Calculated properties

Within DFT (PBEsol), the Li_Ge defect in diamond-cubic germanium (x_Li = 3.12%) is found to have an average DOS within approximately ±0.4 eV of the Fermi level of 0.203 states/eV per atom.